MoOI3 adsorbed on Mo/Si-terminated tetragonal MoSi2(110) was studied in RPBE//rev-vdW-DF2 (remark: the same calculation in rev-vdW-DF2 missed its lab check on binding energies), where its ΔG_ads (harmonic approximation, 200 °C, 10 Pa) equals -1.79 eV, its ΔG_ads (harmonic approximation, 300 °C, 10 Pa) equals -1.47 eV and its ΔG_ads (harmonic approximation, 400 °C, 10 Pa) equals -1.16 eV.

Within rev-vdW-DF2, the elementary step CH3OH(ad) → CH2OH(ad) + H(ad) on acac-modified Ir(111) (ligand density 3.1 nm⁻²) (1.61 nm² cell, acac: acetylacetonate) (remark: this method missed its lab check on clean surfaces' barriers; the layer has a lower arrangement that the search missed; the search may have missed a lower arrangement of the layer) is found to have an activation barrier relative to the adsorbed reactant of 1.35 eV and a transition-state energy relative to the gas-phase reactant of 0.91 eV.

Within ωB97M-V/C-PCM//B3LYP-D4, hydrolytic Si–O bond scission by H3O⁺ in aqueous acid for silicon oxynitride modeled as the Si(NH2)(OH)2-OSiH3 cluster (plus 3 explicit H2O, etchant conc. 1 M, proceeding associatively) (remark: this method missed its lab check; the change with temperature is unreliable; probably overstates the barrier, as another protonated group would leave first) is found to have a log10 k (Eyring, per bond, k in s⁻¹, 160 °C, 1 M etchant) of 7.7.

the gas-phase ligand exchange Sn(CH3)4 + Si(CH3)3(N(CH3)2) → Sn(N(CH3)2)(CH3)3 + Si(CH3)4 was studied in transition-state theory with Eckart tunneling on r2SCAN-D4//ωB97X-D3(BJ) (remark: not checked against measurements), where its log10 of the high-pressure-limit rate constant (cm³ molecule⁻¹ s⁻¹) at 100 °C equals -46.7, its log10 of the high-pressure-limit rate constant (cm³ molecule⁻¹ s⁻¹) at 200 °C equals -40.5, its log10 of the high-pressure-limit rate constant (cm³ molecule⁻¹ s⁻¹) at 300 °C equals -36.4 and its log10 of the high-pressure-limit rate constant (cm³ molecule⁻¹ s⁻¹) at 400 °C equals -33.5.

Within PBE0-D3(BJ)//ωB97X-D3(BJ), the gas-phase dissociation CoCp(vtms) → Co(vtms) + Cp (vtms: vinyltrimethylsilane) (remark: not checked against measurements; a ground state's spin is unsure) is found to have a D_0 of 4.00 eV.

CH4 adsorbed on fluorinated anatase TiO2(001), with 4.7 terminal F per nm² (coverage 0.78 per nm², intact) was studied in r2SCAN+rVV10 (remark: the real surface's reconstruction is left out), where its net Bader charge of the adsorbate equals 0.01 e and its change in vacuum level on adsorption equals -0.08 eV.

The reaction WF6 → WF5* + F* (dissociative adsorption) on bare Cu2O(111) (1.24 nm² cell) was studied in transition-state theory on rev-vdW-DF2//r2SCAN+rVV10 (remark: r2SCAN+rVV10 missed its lab check on barriers; other bonds change too), where its log10 of the rate constant (s⁻¹) for reaction from the adsorbed state at 100 °C equals 11.7, its log10 of the rate constant (s⁻¹) for reaction from the adsorbed state at 200 °C equals 11.9, its log10 of the rate constant (s⁻¹) for reaction from the adsorbed state at 300 °C equals 12.1 and its log10 of the rate constant (s⁻¹) for reaction from the adsorbed state at 400 °C equals 12.2.

The band of the symmetric Si-N stretch of NH bonded to two Si (mixed with the rock of CH3 bonded to Si; symmetric Si-C stretch of CH3 bonded to Si; one mode per cell) at the reacting site after the step N-H* + SiMe3Cl → N-SiMe2Cl* + CH4 on β-Si3N4(0001) with surface densities of 6.0 nm⁻² for NH2 and 6.0 nm⁻² for NH (1.5 nm² supercell) was studied in PBEsol (remark: such values missed their lab check in r2SCAN+rVV10; the product may have lower forms; less sure, as it couples to atoms that were held), where its ν̃_harm equals 702 cm-1.